PBEsol with the coupling to phonons predicts that cubic Sc3MgN [Pm-3m] has a Sommerfeld coefficient γ of 28.05 mJ/(mol K²).
hybrid DFT (HSE06) predicts that Ba3GeN3H [R3m] has a formation energy of -0.4 eV per atom.
DFT (r2SCAN) gives tetragonal NaGeTe [P4/nmm] a formation energy of -0.2 eV per atom.
r²SCAN+rVV10 predicts that monoclinic MoO3·H2O [Cc] has a lowest optical vibration of 121 cm⁻¹ and a highest vibration at Γ, with the longitudinal shift of 3476 cm⁻¹.
r²SCAN+U predicts that monoclinic Ni3FeO4 [C2/m] has a magnetic moment of 0.2 μB per atom.
DFT (r2SCAN) gives tetragonal Ba4Sb5Br2 [I4/mmm] a least plasma energy over polarisations of 0.25 eV, a share of sunlight that a flat surface absorbs of 43 %, a plasmonic quality −ε1/ε2 at 633 nm of 0.70, a reflectance at 633 nm of 63 % and a transmittance of daylight through a film 10 nm thick of 78 %.
DFT (r2SCAN) gives tetragonal CaMnAsH [P4/nmm] a density-of-states mass of the electrons of 1.76 mₑ, an electron mass in the lightest direction of 1.16 mₑ, an electron mass in the heaviest direction of 1.20 mₑ, an electrons' distance to the next band at their edge of 0.00 eV, a density-of-states mass of the holes of 0.96 mₑ and a hole mass in the lightest direction of 0.40 mₑ.
DFT (r2SCAN) predicts that tetragonal BaCu2SeS [I4mm] has a formation energy of -1.1 eV per atom.
DFT (r2SCAN) gives triclinic Rb3(CN)(N3)Br [P1] a density of 3.10 g/cm³, an energy above competing phases of 126 meV/atom and a cohesive energy of 4.00 eV/atom.
DFT (r2SCAN) gives orthorhombic P2S [Imm2] a density of 2.10 g/cm³ and a cohesive energy of 3.30 eV/atom.
anisotropic Eliashberg theory in r²SCAN predicts that antiperovskite La3SnC has a superconducting temperature by anisotropic Eliashberg theory in r2SCAN of 5.9 K.
r²SCAN+rVV10 gives vacancy-ordered double perovskite Cs2SnI6 a density of 4.86 g/cm³, an energy above competing phases of -34 meV/atom and a cohesive energy of 2.61 eV/atom.